Calculated properties

Formula & Space group & Functional & Enthalpy of mixing ΔH$_{mix}$ from the Pmm2 end members MgZn$_3$Se$_2$Te$_2$ and MgZn$_3$S$_2$Te$_2$ [meV/atom] \\
\hline
MgZn3SeSTe2 & C2 & DFT-PBEsol & 0.495 \\